## ZnC6H2O4N2·2H2O (P-1), N vacancy
r2SCAN+rVV10 with HSE06 band edges results
remark: further charges may be stable
no. of unpaired electrons for defect charge 0: 1
no. of unpaired electrons for defect charge -1: 0.00

## X1-La₂SiO₅, oxygen-site nitrogen (N_O), site 4e at 0.29 0.07 0.37
r2SCAN with HSE06 band edges results
no. of unpaired electrons for defect charge +3: 0.00
no. of unpaired electrons for defect charge +1: 0.00
no. of unpaired electrons for defect charge 0: 1
no. of unpaired electrons for defect charge -1: 0.00